Calculated properties

| Compound | Space group | System | Theory | Remark | WF [eV] |
|---|---|---|---|---|---|
| IrPd2Sn4 | - | film, in (10-11) orientation,, film thickness ~11 Å, plane indexed on the ordered lattice, Ge replacing the outermost Sn atoms | HSE06 | - | 4.53 |
| monoclinic ZrTi2Nb6 | C2/m | (010) surface, d_slab = 6.9 Å | r²SCAN | - | 4.56 |
| orthorhombic PtAuAg2 | Pmm2 | (110) surface, d_slab = 9.2 Å | mBEEF | doubtful: the k-mesh, or the interpolation on it, may be too coarse | 5.03 |
| cubic Y3Al | Pm-3m | (111) surface, d_slab = 5.4 Å | SCAN+rVV10 | - | 3.65 |